Calculated properties

Q: What does PET-OMAD-S+D3(BJ) (machine-learned potential) give for monoclinic Cl (chlorine) (C2/m)?
A: The ΔE (vs. I-43m phase) is -109.3 meV/atom.